Computed values

Ti₂Rb₃Br₉ (Cmc2₁) by r2SCAN+U+rVV10 and PBEsol+U (remark: has imaginary modes) -> highest longitudinal-optic (LO) polar mode frequency 304 cm-1